Computed values

4H-SiC (P63mc) with In on 6.25% of the C sites (3.0×10²¹ cm⁻³), periodic array of neutral dopants, site beside 4 Si (hexagonal), at the undoped r2SCAN lattice, site symmetry 3m by r²SCAN (remark: not checked against measurements; another form is close in energy, and other methods may prefer it) -> interatomic distance from In averaged over its first nearest neighbors (1NN) 2.346 Å, shortest bond length around In 2.285 Å, longest bond length around In 2.366 Å, In off-centering distance 0.01 Å, average distance from the original host atom to its nearest neighbors before substitution 1.886 Å, average linear lattice strain if the cell were allowed to relax 2.175 %
heavily In-doped Si3Ge (P-4m2) with 2.08% substitution on the Ge sublattice (2.5×10²⁰ cm⁻³), periodically doped ordered alloy, neutral dopants in the -42m-symmetric configuration, cell held at the pristine r2SCAN size and shape by r²SCAN (remark: not checked against measurements) -> interatomic distance from In averaged over its first nearest neighbors (1NN) 2.522 Å, In off-centering distance 0.00 Å, average distance from the original host atom to its nearest neighbors before substitution 2.396 Å
4H-SiC:In (P63mc, [In] = 1.3×10²¹ cm⁻³, 2.78% of Si sites), periodic array of neutral dopants, site beside 4 C (hexagonal), at the undoped r2SCAN lattice, site symmetry 3m by r²SCAN (remark: not checked against measurements; another form is close in energy, and other methods may prefer it) -> interatomic distance from In averaged over its first nearest neighbors (1NN) 2.121 Å, shortest bond length around In 2.105 Å, longest bond length around In 2.127 Å, In off-centering distance 0.02 Å, net magnetic moment per dopant 0.74 μB, average distance from the original host atom to its nearest neighbors before substitution 1.888 Å
In-doped ZnO (P63mc, 1.39% of Zn sites substituted, 5.9×10²⁰ cm⁻³), neutral impurities periodically arranged on sites of 3m symmetry, cell dimensions from r2SCAN for the undoped crystal by r²SCAN (remark: not checked against measurements) -> interatomic distance from In averaged over its first nearest neighbors (1NN) 2.064 Å, shortest bond length around In 2.061 Å, longest bond length around In 2.074 Å, In off-centering distance 0.03 Å, average distance from the original host atom to its nearest neighbors before substitution 1.973 Å
Si3Ge (P-4m2) with In on 2.08% of the Si sites (7.5×10²⁰ cm⁻³), ordered alloy, periodic array of neutral dopants, site beside 2 Si and 2 Ge, at the undoped r2SCAN lattice, site symmetry mm2 by r²SCAN (remark: not checked against measurements; another form is close in energy, and other methods may prefer it) -> interatomic distance from In averaged over its first nearest neighbors (1NN) 2.542 Å, shortest bond length around In 2.521 Å, longest bond length around In 2.562 Å, In off-centering distance 0.03 Å, average distance from the original host atom to its nearest neighbors before substitution 2.379 Å, average linear lattice strain if the cell were allowed to relax 0.295 %
SiGe (F-43m) with In on 6.25% of the Ge sites (1.5×10²¹ cm⁻³), ordered alloy, periodic array of neutral dopants, at the undoped r2SCAN lattice, site symmetry -43m by r²SCAN (remark: not checked against measurements) -> interatomic distance from In averaged over its first nearest neighbors (1NN) 2.519 Å, In off-centering distance 0.00 Å, average distance from the original host atom to its nearest neighbors before substitution 2.402 Å
F-43m SiGe host with indium incorporated at 1.56% of the silicon lattice positions (3.7×10²⁰ cm⁻³), periodically doped ordered alloy, neutral dopants in the -43m-symmetric configuration, cell held at the pristine r2SCAN size and shape by r²SCAN (remark: not checked against measurements) -> interatomic distance from In averaged over its first nearest neighbors (1NN) 2.548 Å, In off-centering distance 0.00 Å, average distance from the original host atom to its nearest neighbors before substitution 2.402 Å
Si3Ge (P-4m2) with In on 4.17% of the Si sites (1.5×10²¹ cm⁻³), ordered alloy, periodic array of neutral dopants, site beside 2 Si and 2 Ge, at the undoped r2SCAN lattice, site symmetry mm2 by r²SCAN (remark: not checked against measurements; another form is close in energy, and other methods may prefer it) -> interatomic distance from In averaged over its first nearest neighbors (1NN) 2.536 Å, shortest bond length around In 2.520 Å, longest bond length around In 2.552 Å, In off-centering distance 0.02 Å, average distance from the original host atom to its nearest neighbors before substitution 2.379 Å, average linear lattice strain if the cell were allowed to relax 0.589 %
F-43m SiGe host with indium incorporated at 3.12% of the germanium lattice positions (7.3×10²⁰ cm⁻³), periodically doped ordered alloy, neutral dopants in the -43m-symmetric configuration, cell held at the pristine r2SCAN size and shape by r²SCAN (remark: not checked against measurements) -> interatomic distance from In averaged over its first nearest neighbors (1NN) 2.515 Å, In off-centering distance 0.00 Å, average distance from the original host atom to its nearest neighbors before substitution 2.402 Å